DFT results

AgIn (Pm-3m)
functional: PET-OMAD-S (machine-learned potential)
relative energy vs. the P4mm polymorph: 33.13 meV/atom

Fe3Ta2Zr (P4/mmm), magnetic moments reversed on every other (110) plane
functional: LDA
net magnetic moment μ: 0.00 μB/atom